First-principles data

Tl2Al(BO3)3 (space group C2/c, no. 15); r²SCAN+rVV10; electron DOS mass: 0.56 m0; m*_DOS,h: 5.69 m0; minimum energy separation to the next conduction band for states near the CBM: 0.75 eV; m*e along the lightest axis: 0.46 m0; heaviest principal electron mass: 0.86 m0; abs(Ec↑ − Ec↓): 0.00 eV
LiSbO3 (lithium antimonate) (space group R3c, no. 161); r²SCAN+rVV10; electron DOS mass: 0.47 m0; m*_DOS,h: 8.35 m0; minimum energy separation to the next conduction band for states near the CBM: 4.58 eV; m*e along the lightest axis: 0.40 m0; heaviest principal electron mass: 0.53 m0; abs(Ec↑ − Ec↓): 0.00 eV
LiDyO2 (space group R-3m, no. 166); r²SCAN+rVV10; electron DOS mass: 1.82 m0; m*_DOS,h: 8.14 m0; minimum energy separation to the next conduction band for states near the CBM: 3.12 eV; m*e along the lightest axis: 0.73 m0; heaviest principal electron mass: 1.04 m0; abs(Ec↑ − Ec↓): 0.00 eV
Al2(CN2)3 (space group R-3c, no. 167); a calculation of effective masses (r²SCAN on HSE06's structure, without spin-orbit coupling); electron DOS mass: 0.99 m0; m*_DOS,h: 5.75 m0; direction-averaged hole mass: 1.79 m0; minimum energy separation to the next conduction band for states near the CBM: 1.17 eV; m*e along the lightest axis: 0.67 m0; heaviest principal electron mass: 1.26 m0
ZnCl2 (zinc chloride) (space group P42/mnm, no. 136); r²SCAN+rVV10; electron DOS mass: 0.37 m0; m*_DOS,h: 1.63 m0; minimum energy separation to the next conduction band for states near the CBM: 2.63 eV; m*e along the lightest axis: 0.34 m0; heaviest principal electron mass: 0.40 m0; abs(Ec↑ − Ec↓): 0.00 eV
InGa3(BO3)4 (space group P21/c); r²SCAN+rVV10; electron DOS mass: 0.55 m0; m*_DOS,h: 7.62 m0; minimum energy separation to the next conduction band for states near the CBM: 1.64 eV; m*e along the lightest axis: 0.43 m0; heaviest principal electron mass: 0.94 m0; abs(Ec↑ − Ec↓): 0.00 eV
KAg2VO4 (space group I4/mcm, no. 140); r²SCAN+rVV10; electron DOS mass: 3.55 m0; m*_DOS,h: 6.29 m0; minimum energy separation to the next conduction band for states near the CBM: 0.77 eV; m*e along the lightest axis: 1.50 m0; heaviest principal electron mass: 5.02 m0; abs(Ec↑ − Ec↓): 0.00 eV
LaBiAl2O6 (space group Cmc21, no. 36); r2SCAN; electron DOS mass: 0.44 m0; m*_DOS,h: 3.00 m0; minimum energy separation to the next conduction band for states near the CBM: 0.30 eV; m*e along the lightest axis: 0.27 m0; heaviest principal electron mass: 0.61 m0; energy separation to the next conduction band at the CBM: 0.34 eV
DyLuCu2O4 (space group P-3m1, no. 164); r2SCAN; electron DOS mass: 0.74 m0; m*_DOS,h: 14.56 m0; r²SCAN mean hole effective mass mh*: 3.57 m0; minimum energy separation to the next conduction band for states near the CBM: 1.03 eV; m*e along the lightest axis: 0.51 m0; heaviest principal electron mass: 0.92 m0
Be2Si3CN4 (space group Cmc21, no. 36); a calculation of effective masses (r²SCAN on HSE06's structure, without spin-orbit coupling); electron DOS mass: 0.92 m0; m*_DOS,h: 1.48 m0; direction-averaged hole mass: 0.68 m0; minimum energy separation to the next conduction band for states near the CBM: 1.01 eV; m*e along the lightest axis: 0.35 m0; heaviest principal electron mass: 1.24 m0
ZnSiN2 (zinc silicon nitride) (space group P3m1, no. 156); a calculation of effective masses (r²SCAN on HSE06's structure, without spin-orbit coupling); electron DOS mass: 0.33 m0; m*_DOS,h: 5.46 m0; direction-averaged hole mass: 1.52 m0; minimum energy separation to the next conduction band for states near the CBM: 4.22 eV; m*e along the lightest axis: 0.21 m0; heaviest principal electron mass: 0.43 m0
LiI (space group Fm-3m); r²SCAN+rVV10; electron DOS mass: 1.19 m0; m*_DOS,h: 6.97 m0; minimum energy separation to the next conduction band for states near the CBM: 0.90 eV; m*e along the lightest axis: 0.57 m0; heaviest principal electron mass: 0.57 m0; abs(Ec↑ − Ec↓): 0.00 eV
Rb2Ge2Se5 (space group I-42m); r²SCAN+rVV10, without spin-orbit coupling, at 300 K; electron DOS mass: 0.42 m0; m*_DOS,h: 1.25 m0
NaLi5MgTe4 (space group C2/c, no. 15); r2SCAN; electron DOS mass: 0.61 m0; m*_DOS,h: 2.24 m0; r²SCAN mean hole effective mass mh*: 1.16 m0; minimum energy separation to the next conduction band for states near the CBM: 0.00 eV; m*e along the lightest axis: 0.38 m0; heaviest principal electron mass: 0.51 m0
Sn3(SO4)2(SeO4)4 (space group P-3, no. 147); r²SCAN+rVV10; electron DOS mass: 0.61 m0; m*_DOS,h: 21.24 m0; minimum energy separation to the next conduction band for states near the CBM: 0.09 eV; m*e along the lightest axis: 0.57 m0; heaviest principal electron mass: 0.91 m0; abs(Ec↑ − Ec↓): 0.00 eV
BN (space group R3m); a calculation of effective masses (r²SCAN on HSE06's structure, without spin-orbit coupling); electron DOS mass: 1.23 m0; m*_DOS,h: 1.52 m0; direction-averaged hole mass: 0.86 m0; minimum energy separation to the next conduction band for states near the CBM: 1.42 eV; m*e along the lightest axis: 0.43 m0; heaviest principal electron mass: 0.67 m0